Computed values

At the r2SCAN level, a Si dangling bond (backed by two Si and one O) with added H near the interface of HfO2/SiO2 on Si(001) (model 2) (bottom interface Si(001)/SiO2, no. 4, 0.6 Å on the Si side) (remark: one site in one model; this method missed its lab check) shows a Si–H separation at charge state 0 of 1.486 angstrom, a harmonic-approximation Si-H stretch wavenumber ν̃ at q = 0 of 2190 cm-1, an anharmonic Si-H stretch LVM frequency, charge state 0 of 2120 cm-1, a harmonic Si-D stretch wavenumber at charge state 0 of 1576 cm-1 and an anharmonic Si-D stretching frequency, charge state 0 of 1539 cm-1.

At the r2SCAN level, a near-interface Si DB (three Si back bonds) with extra H in Al2O3/Si(001) (distance from interface 1 0.9 Å, within Si, upper (001) face adjoining Al2O3) (remark: one site in one model; this method missed its lab check) shows a Si–H separation at charge state 0 of 1.490 angstrom, a harmonic-approximation Si-H stretch wavenumber ν̃ at q = 0 of 2178 cm-1, an anharmonic Si-H stretch LVM frequency, charge state 0 of 2113 cm-1, a harmonic Si-D stretch wavenumber at charge state 0 of 1567 cm-1 and an anharmonic Si-D stretching frequency, charge state 0 of 1534 cm-1.

According to r2SCAN, a near-interface Si dangling bond (three Si–C back bonds) in model 3 of polar-face 4H-SiC/SiO2 after H addition (d = 0.7 Å into 4H-SiC, interface 1: SiO2/Si-face 4H-SiC(0001)) (remark: one site in one model; this method missed its lab check) has a Si–H separation at charge state 0 of 1.484 angstrom, a harmonic-approximation Si-H stretch wavenumber ν̃ at q = 0 of 2207 cm-1, an anharmonic Si-H stretch LVM frequency, charge state 0 of 2139 cm-1, a harmonic Si-D stretch wavenumber at charge state 0 of 1588 cm-1 and an anharmonic Si-D stretching frequency, charge state 0 of 1553 cm-1.

At the r2SCAN level, a Si dangling bond (backed by three Si) with added H near the interface of SiO2 on Si(001) (model 3) (0.9 angstroms inside the silicon from interface 2) (remark: one site in one model; this method missed its lab check) shows a Si–H separation at charge state 0 of 1.481 angstrom, a harmonic-approximation Si-H stretch wavenumber ν̃ at q = 0 of 2237 cm-1, an anharmonic Si-H stretch LVM frequency, charge state 0 of 2173 cm-1, a harmonic Si-D stretch wavenumber at charge state 0 of 1610 cm-1 and an anharmonic Si-D stretching frequency, charge state 0 of 1576 cm-1.

According to r2SCAN, a Si dangling bond (backed by two Si and one Ge) with added H near the interface of HfO2/SiO2 on Si0.5Ge0.5(001) strained to Si (distance into Si0.5Ge0.5 from interface 1: 0.6 Å (upper (001) face of Si0.5Ge0.5, SiO2 overlayer)) (remark: one site in one model; this method missed its lab check) has a Si–H separation at charge state 0 of 1.492 angstrom, a harmonic-approximation Si-H stretch wavenumber ν̃ at q = 0 of 2161 cm-1, an anharmonic Si-H stretch LVM frequency, charge state 0 of 2091 cm-1, a harmonic Si-D stretch wavenumber at charge state 0 of 1555 cm-1 and an anharmonic Si-D stretching frequency, charge state 0 of 1518 cm-1.

According to r2SCAN, a Si dangling bond (backed by two Ge and one Si) with added H near the interface of HfO2/SiO2 on Si0.75Ge0.25(001) strained to Si (0.6-Å depth in Si0.75Ge0.25 relative to interface 4, where the lower (001) face of Si0.75Ge0.25 meets SiO2) (remark: one site in one model; this method missed its lab check) has a Si–H separation at charge state 0 of 1.475 angstrom, a harmonic-approximation Si-H stretch wavenumber ν̃ at q = 0 of 2283 cm-1, an anharmonic Si-H stretch LVM frequency, charge state 0 of 2224 cm-1, a harmonic Si-D stretch wavenumber at charge state 0 of 1643 cm-1 and an anharmonic Si-D stretching frequency, charge state 0 of 1612 cm-1.

According to r2SCAN, a Si dangling bond (backed by two Si and one O) with added H near the interface of HfO2 on Si(001) (0.6 Å into the Si from interface 2, the lower (001) face of Si against HfO2) (remark: one site in one model; this method missed its lab check) has a Si–H separation at charge state 0 of 1.490 angstrom, a harmonic-approximation Si-H stretch wavenumber ν̃ at q = 0 of 2161 cm-1, an anharmonic Si-H stretch LVM frequency, charge state 0 of 2088 cm-1, a harmonic Si-D stretch wavenumber at charge state 0 of 1555 cm-1 and an anharmonic Si-D stretching frequency, charge state 0 of 1517 cm-1.